Simulation summary

Within DFT-HSE06, C on O's site next to Ga on Al's site in alpha-Al2O3 (R-3c) (charge 0, spin 1, about C1 symmetry, nucleus: Al with 5 O at 1.85 to 1.99 Å and 1 C at 1.94 Å, 1.94 Å from the atom with the most spin) is found to have a ²⁷Al quadrupolar coupling constant of -9.40 MHz, an asymmetry of the EFG tensor of 0.32, a Voronoi spin population of the atom of 0.037 electrons, a l = 0 projected spin population in the atom's PAW sphere of 0.002 electrons, a PAW-sphere p spin population of the atom of 0.010 electrons and an atomic d spin population ρ_d (PAW sphere) of 0.011 electrons.
Mg on Al's site next to a vacancy of N in wurtzite AlN (P63mc) (charge +1, spin 1/2, about Cs symmetry, nucleus: Al with 3 N at 1.83 to 1.85 Å, with the most spin, mean of 2 alike) was studied in r2SCAN on HSE06 geometries, where its ²⁷Al quadrupolar coupling constant equals 21.7 MHz and its Voronoi spin population of the atom equals 0.215 electrons.
A pair made of an aluminum substitutional on silicon and an aluminum substitutional on silicon (Al_Si–Al_Si) in disilicon dinitride oxide (Cmc21) (charge 0, spin 1, about C1 symmetry, nucleus: Al with 1 O at 1.70 Å and 3 N at 1.81 to 1.87 Å, part of the defect, 1.87 Å from the atom with the most spin) was studied in PBEsol on HSE06 geometries, where its ²⁷Al quadrupolar coupling constant equals 5.07 MHz and its Voronoi spin population of the atom equals -0.001 electrons.